First-principles data

[r2SCAN ΔSCF on r2SCAN+rVV10 geometries] GaN(10-10), with one F on each top Ga and one H on each top N, Mo atom (in Cl2MoO2; bonded to 2 O and 2 Cl, and to 2 F of the surface) of reacted MoO2Cl2 (turned into Cl2FMoO2 (with F from the slab, on F and Ga)), coverage 1.01 per nm² (remark: not checked against measurements; other products may be lower; less sure, as electrons probably drifted into a level that the hole pulls down; less sure for a transition metal in a compound): Mo 3d5/2 CLS (reference: Mo bonded to 2 O and 2 Cl in MoO2Cl2 gas) = -0.61 eV, Mo 3d5/2 binding energy shift due to final-state effects (reference: Mo attached to 2 O and 2 Cl in an isolated MoO2Cl2 molecule) = -1.72 eV
[HSE06 hybrid DFT] tetragonal TiBaO3 (P4mm), interstitial argon atom (Ar_i) (remark: the perfect host is probably unstable at 0 K; a lower state may be missing; the carriers may be the host's own; the host's gap is unsure; the guest may have taken a host atom's site; this method missed its lab check): (0/2+) level relative to the valence band maximum = 2.27 eV, (0/2+) level's depth below the conduction band minimum = 1.08 eV